Computed values

DFT-r2SCAN gives K2(N3)Cl in P4/mbm a DOS effective mass m$_d$* of the conduction band of 0.97 mₑ, a N$_c$ at room temperature of 2.4e+19 cm^-3, an energy separation to the next conduction band of 0.33 eV, a m$_h$* of 1.9 mₑ, a m$_{dh}$* of 3.7 mₑ and a N$_v$ at room temperature of 1.8e+20 cm^-3.
DFT-r2SCAN predicts that monoclinic KCrUO6(NO3) in P21/c, No. 14 has a DOS effective mass m$_d$* of the conduction band of 13 mₑ, a N$_c$ at room temperature of 1.2e+21 cm^-3, an energy separation to the next conduction band of 0.00 eV, a m$_h$* of 8.2 mₑ, a m$_{dh}$* of 5.4 mₑ and a N$_v$ at room temperature of 3.2e+20 cm^-3.
r²SCAN+U gives Cl$_6$NpU in R$\bar{3}$, rhombohedral a DOS effective mass m$_d$* of the conduction band of 11 mₑ, a N$_c$ at room temperature of 9e+20 cm^-3, an energy offset of the next same-spin conduction band of 0.07 eV, a ΔE from CBM to opposite-spin CBM of 0.81 eV, a m$_h$* of 45 mₑ and a m$_{dh}$* of 24 mₑ.
DFT-r2SCAN gives O$_2$Se$_2$SnSr$_2$ in C2/m, monoclinic a DOS effective mass m$_d$* of the conduction band of 1.5 mₑ, a N$_c$ at room temperature of 4.5e+19 cm^-3, an energy separation to the next conduction band of 1.94 eV, a m$_h$* of 0.97 mₑ, a m$_{dh}$* of 3.0 mₑ and a N$_v$ at room temperature of 1.3e+20 cm^-3.
DFT-r2SCAN predicts that Ca$_2$H$_2$Te in I4/mmm, tetragonal has a DOS effective mass m$_d$* of the conduction band of 0.70 mₑ, a N$_c$ at room temperature of 1.5e+19 cm^-3, an energy separation to the next conduction band of 1.25 eV, a m$_h$* of 0.54 mₑ, a m$_{dh}$* of 4.4 mₑ and a N$_v$ at room temperature of 2.3e+20 cm^-3.
r²SCAN+U gives F$_6$MgO$_2$V$_2$ in P1, triclinic a DOS effective mass m$_d$* of the conduction band of 4.9 mₑ, a N$_c$ at room temperature of 2.7e+20 cm^-3, an energy offset of the next same-spin conduction band of 0.87 eV, a ΔE from CBM to opposite-spin CBM of 0.86 eV, a m$_h$* of 26 mₑ and a m$_{dh}$* of 18 mₑ.
r²SCAN+rVV10 predicts that CsPd$_2$Te$_3$ in P$\bar{3}$m1, trigonal has a DOS effective mass m$_d$* of the conduction band of 2.1 mₑ, a N$_c$ at room temperature of 7.7e+19 cm^-3, an energy separation to the next conduction band of 0.28 eV, a m$_h$* of 0.67 mₑ, a m$_{dh}$* of 0.95 mₑ and a N$_v$ at room temperature of 2.3e+19 cm^-3.
r²SCAN+rVV10 gives C$_{22}$H$_{28}$N$_4$O$_6$ in P$\bar{1}$, triclinic a DOS effective mass m$_d$* of the conduction band of 4.2 mₑ, a N$_c$ at room temperature of 2.1e+20 cm^-3, an energy separation to the next conduction band of 0.15 eV, a m$_{dh}$* of 17 mₑ, a N$_v$ at room temperature of 1.8e+21 cm^-3 and an energy separation ΔE to the next valence band of 0.10 eV.
DFT-r2SCAN predicts that ordered CaSe$_{0.5}$S$_{0.5}$ in P4/nmm, tetragonal has a DOS effective mass m$_d$* of the conduction band of 0.97 mₑ, a N$_c$ at room temperature of 2.4e+19 cm^-3, an energy separation to the next conduction band of 0.00 eV, a m$_h$* of 0.77 mₑ, a m$_{dh}$* of 1.3 mₑ and a N$_v$ at room temperature of 3.6e+19 cm^-3.
DFT-r2SCAN predicts that Sr2MgRhO6 in I4/m has a DOS effective mass m$_d$* of the conduction band of 1.2 mₑ, a N$_c$ at room temperature of 3.4e+19 cm^-3, an energy offset of the next same-spin conduction band of 0.51 eV, a m$_h$* of 4.0 mₑ, a m$_{dh}$* of 7.1 mₑ and a N$_v$ at room temperature of 4.8e+20 cm^-3.
r²SCAN+rVV10 predicts that BrCl$_6$Re in C2/c, monoclinic has a DOS effective mass m$_d$* of the conduction band of 7.5 mₑ, a N$_c$ at room temperature of 5.2e+20 cm^-3, an energy offset of the next same-spin conduction band of 0.01 eV, a m$_h$* of 7.8 mₑ, a m$_{dh}$* of 6.5 mₑ and a N$_v$ at room temperature of 4.1e+20 cm^-3.
r²SCAN+rVV10 gives CsRbS$_2$SeSi in C2/m, monoclinic a DOS effective mass m$_d$* of the conduction band of 1.8 mₑ, a N$_c$ at room temperature of 5.8e+19 cm^-3, an energy separation to the next conduction band of 0.52 eV, a m$_h$* of 1.8 mₑ, a m$_{dh}$* of 2.1 mₑ and a N$_v$ at room temperature of 7.6e+19 cm^-3.
r²SCAN+rVV10 predicts that CeLa$_2$Se$_6$Tl$_3$ in C2/m, monoclinic has a DOS effective mass m$_d$* of the conduction band of 9.6 mₑ, a N$_c$ at room temperature of 7.5e+20 cm^-3, an energy offset of the next same-spin conduction band of 0.00 eV, a ΔE from CBM to opposite-spin CBM of 0.30 eV, a m$_{dh}$* of 20 mₑ and a N$_v$ at room temperature of 2.2e+21 cm^-3.
r²SCAN+U+rVV10 predicts that CrF3·2H2O in P21/c has a DOS effective mass m$_d$* of the conduction band of 7.9 mₑ, a N$_c$ at room temperature of 5.5e+20 cm^-3, an energy offset of the next same-spin conduction band of 0.01 eV, a m$_h$* of 33 mₑ, a m$_{dh}$* of 16 mₑ and a N$_v$ at room temperature of 1.6e+21 cm^-3.
r²SCAN+U gives AsCuFeO$_6$ in C2/c, monoclinic a DOS effective mass m$_d$* of the conduction band of 2.4 mₑ, a N$_c$ at room temperature of 9.5e+19 cm^-3, an energy offset of the next same-spin conduction band of 0.14 eV, a m$_h$* of 2.4 mₑ, a m$_{dh}$* of 2.6 mₑ and a N$_v$ at room temperature of 1e+20 cm^-3.
r²SCAN+rVV10 predicts that C5H6O6U in P21/c has a DOS effective mass m$_d$* of the conduction band of 36 mₑ, a N$_c$ at room temperature of 5.5e+21 cm^-3, an energy separation to the next conduction band of 0.00 eV, a m$_h$* of 20 mₑ, an effective hole mass in the layer plane of 14 mₑ and a m$_{dh}$* of 16 mₑ.
DFT-r2SCAN gives Cm$_2$GeMoO$_8$ in I$\bar{4}$, tetragonal a DOS effective mass m$_d$* of the conduction band of 5.6 mₑ, a N$_c$ at room temperature of 3.3e+20 cm^-3, an energy offset of the next same-spin conduction band of 0.05 eV, a ΔE from CBM to opposite-spin CBM of 0.03 eV, a m$_h$* of 9.7 mₑ and a m$_{dh}$* of 16 mₑ.
DFT-r2SCAN gives MnRh$_2$S$_4$ in Fd$\bar{3}$m, cubic a DOS effective mass m$_d$* of the conduction band of 1.0 mₑ, a N$_c$ at room temperature of 2.6e+19 cm^-3, an energy offset of the next same-spin conduction band of 0.10 eV, a m$_h$* of 1.7 mₑ, a m$_{dh}$* of 6.0 mₑ and a N$_v$ at room temperature of 3.7e+20 cm^-3.
r²SCAN+rVV10 predicts that C$_6$H$_{12}$Cl$_6$N$_8$O$_2$P$_6$ in P$\bar{1}$, triclinic has a DOS effective mass m$_d$* of the conduction band of 6.6 mₑ, a N$_c$ at room temperature of 4.3e+20 cm^-3, an energy separation to the next conduction band of 0.09 eV, a m$_h$* of 16 mₑ, a m$_{dh}$* of 12 mₑ and a N$_v$ at room temperature of 1e+21 cm^-3.
DFT-r2SCAN predicts that MgO$_4$S in Pnma, orthorhombic has a DOS effective mass m$_d$* of the conduction band of 0.51 mₑ, a N$_c$ at room temperature of 9.2e+18 cm^-3, an energy separation to the next conduction band of 1.71 eV, a m$_h$* of 2.7 mₑ, a m$_{dh}$* of 5.0 mₑ and a N$_v$ at room temperature of 2.8e+20 cm^-3.
r²SCAN+rVV10 predicts that Cs3BaGe2Cl9 in P-3m1 has a DOS effective mass m$_d$* of the conduction band of 1.4 mₑ, a N$_c$ at room temperature of 4.2e+19 cm^-3, an energy separation to the next conduction band of 0.00 eV, a m$_h$* of 0.48 mₑ, a m$_{dh}$* of 0.45 mₑ and a N$_v$ at room temperature of 7.5e+18 cm^-3.
DFT-r2SCAN predicts that NiCm6Si2S14 in P3 has a DOS effective mass m$_d$* of the conduction band of 9.4 mₑ, a N$_c$ at room temperature of 7.2e+20 cm^-3, an energy offset of the next same-spin conduction band of 0.00 eV, a m$_h$* of 7.6 mₑ, a m$_{dh}$* of 9.5 mₑ and a N$_v$ at room temperature of 7.3e+20 cm^-3.
r²SCAN+rVV10 predicts that AgBiCl$_6$Rb in C2, monoclinic has a DOS effective mass m$_d$* of the conduction band of 13 mₑ, a N$_c$ at room temperature of 1.1e+21 cm^-3, an energy offset of the next same-spin conduction band of 3.41 eV, a m$_h$* of 10 mₑ, a m$_{dh}$* of 6.3 mₑ and a N$_v$ at room temperature of 4e+20 cm^-3.
r²SCAN+rVV10 gives BaBrSTl in R3m, rhombohedral a DOS effective mass m$_d$* of the conduction band of 0.70 mₑ, a N$_c$ at room temperature of 1.5e+19 cm^-3, an energy separation to the next conduction band of 0.75 eV, a m$_h$* of 1.2 mₑ, a m$_{dh}$* of 1.2 mₑ and a N$_v$ at room temperature of 3.2e+19 cm^-3.
DFT-r2SCAN predicts that KBeP3O9 in P212121 has a DOS effective mass m$_d$* of the conduction band of 0.56 mₑ, a N$_c$ at room temperature of 1.1e+19 cm^-3, an energy separation to the next conduction band of 0.90 eV, a m$_h$* of 16 mₑ, a m$_{dh}$* of 12 mₑ and a N$_v$ at room temperature of 1.1e+21 cm^-3.
r²SCAN+rVV10 predicts that BaCuPuTe3 in Cmcm has a DOS effective mass m$_d$* of the conduction band of 6.7 mₑ, a N$_c$ at room temperature of 4.4e+20 cm^-3, an energy offset of the next same-spin conduction band of 0.00 eV, a m$_h$* of 0.77 mₑ, a m$_{dh}$* of 1.4 mₑ and a N$_v$ at room temperature of 4e+19 cm^-3.
DFT-r2SCAN gives monoclinic KZn(BH4)Cl2 in P21/m, No. 11 a DOS effective mass m$_d$* of the conduction band of 0.64 mₑ, a N$_c$ at room temperature of 1.3e+19 cm^-3, an energy separation to the next conduction band of 0.30 eV, a m$_h$* of 5.0 mₑ, a m$_{dh}$* of 8.8 mₑ and a N$_v$ at room temperature of 6.6e+20 cm^-3.
r²SCAN+rVV10 gives CaC$_2$O$_4$·H$_2$O in P2$_1$/c, monoclinic a DOS effective mass m$_d$* of the conduction band of 6.1 mₑ, a N$_c$ at room temperature of 3.8e+20 cm^-3, an energy separation to the next conduction band of 0.00 eV, a m$_h$* of 5.9 mₑ, a m$_{dh}$* of 8.5 mₑ and a N$_v$ at room temperature of 6.2e+20 cm^-3.
DFT-r2SCAN predicts that Ba$_3$O$_8$Si$_2$Sr in P$\bar{3}$m1, trigonal has a DOS effective mass m$_d$* of the conduction band of 1.3 mₑ, a N$_c$ at room temperature of 3.8e+19 cm^-3, an energy separation to the next conduction band of 0.00 eV, a m$_h$* of 4.4 mₑ, a m$_{dh}$* of 8.9 mₑ and a N$_v$ at room temperature of 6.7e+20 cm^-3.
r²SCAN+rVV10 predicts that C$_{17}$H$_{13}$NO$_2$ in P2$_1$, monoclinic has a DOS effective mass m$_d$* of the conduction band of 2.9 mₑ, a N$_c$ at room temperature of 1.3e+20 cm^-3, an energy separation to the next conduction band of 0.00 eV, a m$_h$* of 38 mₑ, a m$_{dh}$* of 18 mₑ and a N$_v$ at room temperature of 1.9e+21 cm^-3.
r²SCAN+rVV10 predicts that C$_{16}$H$_{22}$N$_4$NiO$_{10}$S$_2$ in P$\bar{1}$, triclinic has a DOS effective mass m$_d$* of the conduction band of 19 mₑ, a N$_c$ at room temperature of 2.1e+21 cm^-3, an energy offset of the next same-spin conduction band of 0.57 eV, a ΔE from CBM to opposite-spin CBM of 0.00 eV, a m$_{dh}$* of 12 mₑ and a N$_v$ at room temperature of 1.1e+21 cm^-3.
r²SCAN+U+rVV10 gives I$_6$In$_2$RbTi in P1, triclinic a DOS effective mass m$_d$* of the conduction band of 5.0 mₑ, a N$_c$ at room temperature of 2.8e+20 cm^-3, an energy offset of the next same-spin conduction band of 0.04 eV, a ΔE from CBM to opposite-spin CBM of 0.76 eV, a m$_h$* of 1.3 mₑ and a m$_{dh}$* of 2.1 mₑ.